Calculated properties

zinc-blende GaP [F-43m], Sn on P's site, charge +1, spin 1, about C3v symmetry, nucleus: P with 4 Ga at 2.35 to 2.36 Å, 7.72 Å from the atom with the most spin, mean of 6 alike by DD-PBE0 on HSE06 geometries (remark: the ground state is unsure; the isotropic part lacks core polarization) → isotropic hfcc a(³¹P) 5.72 MHz, dipolar ³¹P hyperfine coupling T (A∥ = A_iso + 2T) 4.83 MHz